{"formula": "OH on Cp-precovered Mo(110) (2.3 Cp/nm²)", "case": "1.75 nm² cell", "xc": "r2SCAN+rVV10//rev-vdW-DF2", "remark": "the same calculation in rev-vdW-DF2 missed its lab check on clean surfaces; the clean surface's cell may differ in width", "ΔE_ads relative to the clean surface (positive = weaker adsorption) [eV]": 0.18}
{"formula": "RuCp2 adsorbed on Ru(0001) precovered with 10.1 O per nm²", "case": "1.59 nm² cell", "xc": "RPBE//rev-vdW-DF2", "remark": "the same calculation in rev-vdW-DF2 missed its lab check on clean surfaces; includes a transfer of charge that depends on the cell, and is probably overstated; it binds differently on the clean surface", "ΔE_ads relative to the clean surface (positive = weaker adsorption) [eV]": -0.57}
{"formula": "Ir(EtCp)(cod) adsorbed on Ir(111) precovered with 5.6 NH per nm²", "case": "1.61 nm² cell, cod: 1,5-cyclooctadiene", "xc": "optB88-vdW//rev-vdW-DF2", "remark": "the same calculation in rev-vdW-DF2 missed its lab check on clean surfaces; the layer has a lower arrangement that the search missed; the search may have missed a lower arrangement of the layer; it binds differently on the clean surface", "ΔE_ads relative to the clean surface (positive = weaker adsorption) [eV]": 0.09}
{"formula": "hydrogen adatom on boron-precovered rhodium (111) (23.5 × 10¹⁴ B atoms/cm²)", "case": "1.57 nm² cell", "xc": "RPBE//rev-vdW-DF2", "remark": "the same calculation in rev-vdW-DF2 missed its lab check on clean surfaces; the layer has a lower arrangement that the search missed; the search may have missed a lower arrangement of the layer; the clean surface's cell may differ in width", "ΔE_ads relative to the clean surface (positive = weaker adsorption) [eV]": -0.34}
{"formula": "SiH4(ads) on Si-terminated t-MoSi2(112) (O precoverage = 12.1 nm⁻²)", "case": "1.24 nm² cell", "xc": "RPBE//rev-vdW-DF2", "remark": "the same calculation in rev-vdW-DF2 missed its lab check on clean surfaces; the surface itself rearranges; the layer has a lower arrangement that the search missed; may include a further rebuilding of the surface; it binds differently on the clean surface", "ΔE_ads relative to the clean surface (positive = weaker adsorption) [eV]": -0.08}
{"formula": "Ni(CO)4 on Al/Ni-terminated NiAl(110) in the presence of preadsorbed C2H5 (4.3 × 10¹⁴ cm⁻²)", "case": "0.94 nm² cell", "xc": "optB88-vdW//rev-vdW-DF2", "remark": "the same calculation in rev-vdW-DF2 missed its lab check on clean surfaces; it binds differently on the clean surface", "ΔE_ads relative to the clean surface (positive = weaker adsorption) [eV]": 0.26}
{"formula": "Al(CH3)3 adsorbed on Al-terminated θ-CuAl2(001) precovered with 2.2 acac per nm²", "case": "1.83 nm² cell, acac: acetylacetonate", "xc": "r2SCAN+rVV10//rev-vdW-DF2", "remark": "the same calculation in rev-vdW-DF2 missed its lab check on clean surfaces; the layer has a lower arrangement that the search missed; the clean surface's cell may differ in width; it binds differently on the clean surface", "ΔE_ads relative to the clean surface (positive = weaker adsorption) [eV]": 0.64}